{"compound": "delafossite AgTaN₂", "space_group": "R-3m", "system": "biaxial ε∥ = -1%, (0001) plane", "method": "r2SCAN", "conduction-band effective mass [m_0]": 0.36}